Simulation summary

1. chalcopyrite CuGaSe2 (I-42d), at 4 GPa: r²SCAN0 calculated energy band gap 2.49 eV; vs lab value: CuGaSe2 (chalcopyrite, I-42d) at ambient pressure: band gap 1.7 eV (298 K)
2. CdPbAs2 (P-4m2): LDA density of states N(E) averaged over approximately E_F ± 0.2 eV 0.172 states/eV per atom, mean carrier speed at the Fermi energy 4.336 10⁵ m/s